## rhombohedral Lu2SnSe (R-3m)
LDA (VWN) results
density of states within about 0.2 eV of the Fermi level: 0.420 states/eV per atom
mean Fermi velocity: 4.268 10⁵ m/s

## fluorite-type CoSi2 (Fm-3m), +4.5% shear strain between [110] and [001]
r2SCAN+rVV10 results
density of states within about 0.2 eV of the Fermi level: 0.328 states/eV per atom
mean Fermi velocity: 7.632 10⁵ m/s
energy relative to the unstrained cell: 8.236 meV/atom
shear stress: 4.557 GPa

## tetragonal Ti3RhNi2 (P4/mmm)
HSE12s results
remark: doubtful: this method may have relaxed the cell to another structure than the given one
density of states within about 0.2 eV of the Fermi level: 0.653 states/eV per atom

## rhombohedral Zn2Cu3Ge (R-3m)
HSE06 results
density of states within about 0.2 eV of the Fermi level: 0.244 states/eV per atom